Compound  Space group  Theory  Density of states within about 0.2 eV of the Fermi energy [states/eV per atom]
GaAlNAs  No. 156  PBE  0.108